{"compound": "Ti4CN3", "space_group": "Pm-3m", "system": "Nb substituting for Ti (next to 6 N), 25% Nb", "method": "PBEsol", "density of states within about 0.4 eV of the Fermi energy [states/eV per atom]": 0.368}
{"compound": "Mo3SSe5", "system": "two-dimensional (2D) nanosheet", "method": "PBE", "theoretical VBM–CBM gap [eV]": 1.49}
{"compound": "Mg2Zn2S3Te", "space_group": "Amm2", "system": "Ga substituting for Zn, 1 in 8", "method": "PBE", "substitution energy E_sub [eV]": 1.16}
{"compound": "SSeW", "space_group": "P-6m2, hexagonal", "system": "Cl_S center, on 1 of 8 sublattice sites", "method": "PBE+D3(BJ)", "lattice parameter a [angstrom]": 3.215, "c [angstrom]": 12.46, "avg. dopant–NN distance (3 neighbors) [angstrom]": 2.534, "change in cell volume per atom [%]": 0.280}